First-principles data

Within HSE06, Zn3Ti [P6_3/mmc, No. 194] (remark: doubtful: it includes the strain energy of another functional's geometry) is found to have a formation enthalpy of -0.16 eV atom⁻¹. Within r²SCAN, PtNi3Si8 [Pm-3m, No. 221] is found to have a K_0 of 161 GPa. Within SevenNet-0 (machine-learned potential), Co2ZrLaGe2 [P-3m1, No. 164] (remark: without LO-TO splitting) is found to have an ω_max(Γ) of 184 cm-1. IrMn3 [Pm-3m, No. 221] was studied in HSE06, where its calculated E_g equals 0.00 eV. As measured, it has a band gap of 0 eV (L12 (AuCu3 type), metallic, no gap).